{"compound": "In4AlAs5", "space_group": "I-4m2", "method": "DFT-PBEsol", "bulk modulus B [GPa]": 58}
{"compound": "Sn4S5Te2Se", "space_group": "Cm, #8", "method": "DFT-PBEsol", "average bond length from Se to its 3 closest atoms [Å]": 2.720, "average bond length from Te to its 3 closest atoms [Å]": 2.901}
{"compound": "B2 TiRu", "system": "neutral Ru vacancy (V_Ru), 32-atom cell", "method": "DFT-PBEsol", "electronic DOS in a window of about ±0.4 eV centered on the Fermi energy [states/eV per atom]": 0.384}
{"compound": "zinc-blende MgO(110) surface", "system": "9.8 Å film", "method": "DFT-PBE", "average nearest-neighbor distance [Å]": 1.946, "film thickness measured between the outermost atomic centers [Å]": 8.051, "shortest interatomic distance [Å]": 1.885}
{"compound": "WReS4", "space_group": "Cm, #8", "system": "free-standing 2D crystal, 2 layers", "method": "PBE+D3(BJ)", "cleaving energy [J/m2]": 0.59}
{"compound": "Hf3Ni2Si3", "space_group": "Cmcm, #63", "method": "r2SCAN+rVV10", "E_form [eV per atom]": -0.92}
{"compound": "SiGe(11-20) surface", "space_group": "P-6m2, #187", "system": "9.8 Å film, hydrogen-capped", "method": "DFT-r2SCAN", "electron affinity [eV]": 3.24}
{"compound": "GaAlP2", "space_group": "P-4m2, #115", "system": "neutral Al on the Ga site (Al_Ga), 32-atom cell, from the pure elements", "method": "DFT-PBEsol", "remark": "doubtful: it includes the strain energy of another functional's geometry", "defect formation energy [eV]": -0.35}
{"compound": "Sn4PbS3Te2", "space_group": "R3m", "system": "(11-20) surface, 4.3 Å film", "method": "DFT-PBE", "γ_surf [J/m2]": 0.11}
{"compound": "ReMoO6", "space_group": "P4/nmm, #129", "system": "Ta-for-Re substitution (Ta_Re), 1 in 4", "method": "PET-OMAD-S (machine-learned potential)", "remark": "doubtful", "substitutional energy [eV]": -3.09}
{"compound": "ZrTiCoSi2(100) surface", "space_group": "I-4m2, #119", "system": "7.5 Å film", "method": "revPBE", "work function φ [eV]": 3.62}
{"compound": "OsRuB4(110) surface", "space_group": "Pmm2, #25", "system": "4.9 Å film", "method": "DFT-r2SCAN", "work function φ [eV]": 5.37}